First-principles data

Task: estimate the OFR2 result for Hf2SnS4Se2 (No. 156) (at 2 gigapascals).
Answer: average electron effective mass 0.48 m0

Task: estimate the LAK result for BaAl2ZrO6 (No. 155).
Answer: average electron effective mass 1.39 m0

Task: estimate the PBEsol+D3 result for NOClF4 (No. 108) (at 1 gigapascals).
Answer: average electron effective mass 2.30 m0

Task: estimate the MN15-L result for Ac2HfN2S2 (No. 139).
Answer: average electron effective mass 0.40 m0

Task: estimate the r²SCAN result for CsKP3 (Fmmm) (remark: doubtful).
Answer: average electron effective mass 0.61 m0

Q: What does rev-vdW-DF2 give for ZrPtS4 (No. 10) (biaxial ε∥ = +1%, (100) plane)?
A: The average electron effective mass is 0.43 m0.

Q: What does r²SCAN give for NaCrSe2 (No. 164)?
A: The average electron effective mass is 0.45 m0.

Task: estimate the r²SCAN result for beta-Li3TaO4 (C2/c) (at 10 GPa).
Answer: average electron effective mass 1.48 m0

Q: What does rev-vdW-DF2 give for ZrPt2Se6 (C2/m) (+1.2% biaxial strain in the (001) plane) (remark: doubtful: the gap is so narrow that the bands may be inverted)?
A: The average electron effective mass is 0.50 m0.

Q: What does SCAN give for TaNbN2 (Imm2) (-2% biaxial strain in the (001) plane)?
A: The average electron effective mass is 0.42 m0.

Task: estimate the BEEF-vdW result for Tl3WO3F3 (R3) (at 8 GPa).
Answer: average electron effective mass 0.72 m0

Task: estimate the HSE result for K2SeF2Cl4 (No. 139).
Answer: average electron effective mass 0.80 m0